r2SCAN+rVV10 run on monoclinic Nb2Se(100)/M-GdNbO4(110) junction (remark: this method failed a lab check: work of separation) finished: work of separation = 1.11 J m⁻²